| Formula | Case | Method | Remark | Initial-state ΔBE(O 1s) vs. the O mean in the defect-free film [eV] | O 1s binding energy shift without final-state effects, relative to the same atom in the absence of the defect [eV] |
|---|---|---|---|---|---|
| low-density non-crystalline InGaZnO₄ (mass density 5.24 g/cm³) | O atom (neighbours Zn at 1.83 Å (which has 3 O), Zn at 1.86 Å (4 O), Zn at 1.91 Å (4 O); 2.89 Å from the defect) at an O vacancy (charge +2; the missing O was bonded to 1 In, 1 Ga and 1 Zn; nearest metals Zn at 2.2 Å, Ga at 3.0 Å, Zn at 3.4 Å, In at 3.4 Å and Zn at 3.4 Å) | r2SCAN meta-GGA | not checked against measurements; a learned potential made the glass; the structure isn't a minimum in HSE06; includes a lasting rearrangement of the glass; without the cell's charged background, about 0.2 eV higher per unit of positive charge; with the core hole its sign may differ | -0.83 | -0.93 |